First-principles data

Zr6O2N (Pnnm), interstitial Li
functional: r2SCAN
remark: with one O atom pushed out of its site
insertion voltage V_ins (one Li atom added): -2.43 V
excess volume of the cell with one added Li atom over the pristine cell: 17.6 Å^3